| Compound | Symmetry | Theory | Result |
|---|---|---|---|
| Sc-Mg-In compound ScMgIn | P6̄2m | r2SCAN | scandium 3d occupation number per atom 1.8; occupied Sc 3d band center relative to the Fermi level -1.47 eV; indium 5s occupation number per atom 1.4; occupied In 5s band center relative to the Fermi level -6.11 eV; indium 5p occupation number per atom 3.4; occupied In 5p band center relative to the Fermi level -2.15 eV |
| layered double perovskite La₂CuSnO₆ | - | r2SCAN | B/G ratio 2.34; longitudinal sound velocity 5.74 km s⁻¹; shear sound velocity 3.00 km s⁻¹; average speed of sound 3.35 km s⁻¹; ΘD 424 K; lower limit of lattice thermal conductivity 1.2 W/(m·K) |
| CsRa2I5 | Immm | r2SCAN+rVV10 | V/N 51 Å^3/atom |
| La₂Ir₄As₃P | P4̄m2 | r2SCAN | Vzz(La) -1.96 ×10²¹ V/m²; ηQ(La) 0.00; unsigned quadrupole coupling constant (QCC) of La 9.77 MHz; highest nuclear quadrupole resonance frequency of lanthanum 2.09 MHz; Vzz(P) -2.07 ×10²¹ V/m²; ηQ(P) 0.00 |
| HgInBr (mercury indium bromide) | P4/nmm | HSE06 | computed electronic band gap Eg with SOC included 0.00 eV |
| CdNiRhF6 | P-31c | r2SCAN+U | Vzz(Cd) 5.51 ×10²¹ V/m²; ηQ(Cd) 0.16; Vzz(Ni) -1.52 ×10²¹ V/m²; ηQ(Ni) 0.05; unsigned quadrupole coupling constant (QCC) of Ni 5.96 MHz; highest nuclear quadrupole resonance frequency of nickel 2.98 MHz |
| BaScCr₂O₈ (barium scandium chromium oxide) | P3̄m1 | r2SCAN+U | worst-axis resistivity scaling figure of merit ρ0 × λ 330 ×10⁻¹⁶ Ω m²; spin polarisation of the current 100 % |
| skutterudite NdPt₄Ge₁₂ | - | r2SCAN | average QTAIM atomic volume of Nd 21.0 Å³; average QTAIM atomic volume of Pt 22.1 Å³; average QTAIM atomic volume of Ge 17.8 Å³ |
| Ba₂SrZn₃F₁₂ (barium strontium zinc fluoride) | R3̄m | r2SCAN | conduction-band effective mass 0.52 m₀ |
| TiMnAl | Amm2 | r2SCAN | N_3d(EF) of Ti in states/(eV·Ti atom) 1.02; N_3d(EF) of Mn in states/(eV·Mn atom) 0.61; N_3p(EF) of Al in states/(eV·Al atom) 0.20 |
| Cu₂PdTe₄ (copper palladium telluride) | Imma | r2SCAN | lightness (L*) 82; CIELAB a* -5; CIELAB yellow-blue coordinate b* 5; CIELAB chroma 7 |
| TaTe₅ (tantalum telluride) | Cmcm | r2SCAN+rVV10 | modulus of elasticity in shear 12.0 GPa; E 30.6 GPa; Poisson ratio (ν) 0.27; calculated density 7.19 g/cc; B 19.1 GPa; universal elastic anisotropy (AU) 6.3 |